Calculated properties

[rev-vdW-DF2] the reaction MoOCl4* → MoOCl3* + Cl* on Mo(110) precovered with 3.6 C2H5 per nm², 1.12 nm² cell (remark: this method missed its lab check on clean surfaces' barriers; the layer rearranges into a higher form than its reference, and a lower one may exist; an adsorbed state may be short-lived; it may split as it lands): activation energy (E_a) relative to the adsorbed reactant state = 0.13 eV
[rev-vdW-DF2] dissociation step *W(CH₃)₆ → *W(CH₃)₅ + *CH₃ on the (110) facet of W (remark: this method missed its lab check): activation energy (E_a) relative to the adsorbed reactant state = 0.04 eV, apparent activation energy relative to the gas-phase reactant = -0.80 eV
[r2SCAN+rVV10//rev-vdW-DF2] the reaction MoN(CO)* → Mo(CO)* + N* on Mo/N-terminated β-Mo2N(001) (remark: the same calculation in rev-vdW-DF2 missed its lab check; the saddle has no imaginary mode on a rigid slab): activation energy (E_a) relative to the adsorbed reactant state = 0.74 eV
[rev-vdW-DF2] Al(CH₃CH(CH₂)CH₃)3F* → Al(CH₃CH(CH₂)CH₃)2F* + CH₃CH(CH₂)CH₃* on the Al-terminated Al₃Ta(110) surface (remark: this method missed its lab check; the barrier may be too low, as DFT didn't follow the whole path): activation energy (E_a) relative to the adsorbed reactant state = 0.62 eV
[RPBE//rev-vdW-DF2] the reaction Ru(cymene)(chd)* → Ru(cyclo[CH2CHCHCHCHCH])(cymene)* + H* on Ru(0001), chd: 1,3-cyclohexadiene, cymene: p-cymene (remark: the reactant is unbound in this method, so this means little): activation energy (E_a) relative to the adsorbed reactant state = 0.16 eV
[optB88-vdW//rev-vdW-DF2] bond-breaking step CH₃OH* → CH₃O* + hydrogen adatom on rhodium (111) with a preadsorbed CO density of 6.0 nm⁻², 1.01 nm² surface supercell (remark: the same calculation in rev-vdW-DF2 missed its lab check on clean surfaces' barriers): activation energy (E_a) relative to the adsorbed reactant state = 1.23 eV, E_a of the reverse step, with the products adsorbed apart as the reference = 1.16 eV, transition-state destabilization relative to the clean surface, both energies referenced to the gas (positive = less stable) = -0.07 eV
[optB88-vdW//rev-vdW-DF2] dissociation of adsorbed CHCHCHC into adsorbed CCHCHC and adsorbed H on the Si-terminated (021) surface of C49-TiSi₂ (indexed with a < c < b) (remark: the same calculation in rev-vdW-DF2 missed its lab check): activation energy (E_a) relative to the adsorbed reactant state = 0.76 eV
[optB88-vdW//rev-vdW-DF2] reaction AlCpCl* → AlCl* + (Cp)* on Al/Sc-terminated Al3Sc(111) (remark: the same calculation in rev-vdW-DF2 missed its lab check): activation energy (E_a) relative to the adsorbed reactant state = 0.35 eV
[optB88-vdW//rev-vdW-DF2] *CNH → *CN + *H on theta-CuAl₂(001) (Al-terminated) (remark: the same calculation in rev-vdW-DF2 missed its lab check; the surface itself rearranges): activation energy (E_a) relative to the adsorbed reactant state = 0.93 eV
[r2SCAN+rVV10//rev-vdW-DF2] bond-breaking step that turns adsorbed AlH₂Cl into adsorbed AlH₂ plus chlorine adatom on Al/Co-terminated CoAl(110) (remark: the same calculation in rev-vdW-DF2 missed its lab check; the slab's lower magnetic state isn't used): activation energy (E_a) relative to the adsorbed reactant state = 1.03 eV, apparent activation energy relative to the gas-phase reactant = -3.04 eV
[rev-vdW-DF2] Co–Cl bond cleavage CoCl* → Co* + Cl* on the Co/Si-terminated (100) face of CoSi (remark: this method missed its lab check): activation energy (E_a) relative to the adsorbed reactant state = 0.80 eV
[RPBE//rev-vdW-DF2] the reaction CH3CNC(CH3)NC(CH2)CH2* → CH2C(CH2)NC(CH3)NCCH2* + H* on Ni-terminated δ-Ni2Si(100) (axes b < a < c): activation energy (E_a) relative to the adsorbed reactant state = 0.98 eV
[r2SCAN+rVV10//rev-vdW-DF2] surface reaction SiBrI(a) → SiBr(a) + I(a) on the Si termination of HfSi(210) (unit cell axes b < c < a) (remark: the same calculation in rev-vdW-DF2 missed its lab check): activation energy (E_a) relative to the adsorbed reactant state = 0.18 eV
[RPBE//rev-vdW-DF2] reaction Ir(EtCp)(cod)* → Ir(cyclo[C(CHCH3)CHCHCHCH])(cod)* + H* on Al/Ir-terminated IrAl(110), cod: 1,5-cyclooctadiene (remark: the reactant is unbound in this method, so this means little): activation energy (E_a) relative to the adsorbed reactant state = 0.92 eV
[optB88-vdW//rev-vdW-DF2] SiBrN(CH₃)₂_ads → SiN(CH₃)₂_ads + Br_ads on silicon-terminated TaSi₂(101̄2) (remark: the same calculation in rev-vdW-DF2 missed its lab check): activation energy (E_a) relative to the adsorbed reactant state = 0.58 eV
[r2SCAN+rVV10//rev-vdW-DF2] elementary step CHCO* + * → CHC* + O* on Ir(111) (remark: the same calculation in rev-vdW-DF2 missed its lab check): activation energy (E_a) relative to the adsorbed reactant state = 1.96 eV